Simulation summary

Formula, Space group, System, Theory, Remark, Result
Zr4AlC2Sb, P-6m2, -, PBEsol, -, electronic density of states near the Fermi level (within about 0.2 eV) 0.365 states/eV per atom; arithmetic mean of the Voigt and Reuss shear moduli 85.18 GPa; isotropic Young's modulus in the Voigt–Reuss–Hill (VRH) scheme 211.6 GPa; stiffness matrix element C11 237.3 GPa; stiffness matrix element C12 80.39 GPa; stiffness matrix element C13 88.51 GPa
BaCu2In, P63/mmc, -, PBEsol, -, electronic density of states near the Fermi level (within about 0.2 eV) 0.573 states/eV per atom
YCo2Ga2, P4/nmm, "(100)-oriented surface, 4.0-Å-thick slab", HSE06, -, electronic density of states near the Fermi level (within about 0.2 eV) 0.315 states/eV per atom
Zr6CuTe2, P-62m, "(10-10) surface, 13.1 Å film", optB88-vdW, -, electronic density of states near the Fermi level (within about 0.2 eV) 1.204 states/eV per atom
Sc4HfN4, R-3m, "(10-11)-oriented surface, 8.2-Å-thick slab", HSE06, -, electronic density of states near the Fermi level (within about 0.2 eV) 0.231 states/eV per atom
ScB4, P4/mbm, "(100)-oriented surface, 6.9-Å-thick slab", r2SCAN, -, electronic density of states near the Fermi level (within about 0.2 eV) 0.167 states/eV per atom
ScAlGe, P4/nmm, -, BEEF-vdW, -, electronic density of states near the Fermi level (within about 0.2 eV) 0.539 states/eV per atom
UIr2Ge2, P4/nmm, "(100) surface, 8.3 Å film", r2SCAN, not the ground state, electronic density of states near the Fermi level (within about 0.2 eV) 0.731 states/eV per atom; near-E_F spin polarization 38.18 %; maximum local spin moment 2.112 μB
Y4ScCu5, P4/mmm, "(110) surface, 9.6 Å film", r²SCAN+SOC, -, electronic density of states near the Fermi level (within about 0.2 eV) 0.871 states/eV per atom
Sc3Zr, -, "thin film exposing the (0001) face, ca. 8 Å thick", PBEsol, -, electronic density of states near the Fermi level (within about 0.2 eV) 1.776 states/eV per atom
LaO2, P-1, "(010)-oriented surface, 12.7-Å-thick slab", PBEsol, -, electronic density of states near the Fermi level (within about 0.2 eV) 0.668 states/eV per atom
SrPdAuSn2, P4/nmm, -, HSE06, -, electronic density of states near the Fermi level (within about 0.2 eV) 0.344 states/eV per atom
Sr2PtZn, P21/m, "(010) surface, 8.8 Å film", BEEF-vdW, -, electronic density of states near the Fermi level (within about 0.2 eV) 0.466 states/eV per atom
ZrNi3Zn2, P-3m1, "(10-10)-oriented surface, 10.8-Å-thick slab", PBEsol, -, electronic density of states near the Fermi level (within about 0.2 eV) 0.648 states/eV per atom
AuCu3In, Imma, "(001) surface, 6.4 Å film", r2SCAN, -, electronic density of states near the Fermi level (within about 0.2 eV) 0.289 states/eV per atom
Ca3Ag2Zn, Cmmm, "(100)-oriented surface, 10.2-Å-thick slab", r2SCAN, doubtful, electronic density of states near the Fermi level (within about 0.2 eV) 0.785 states/eV per atom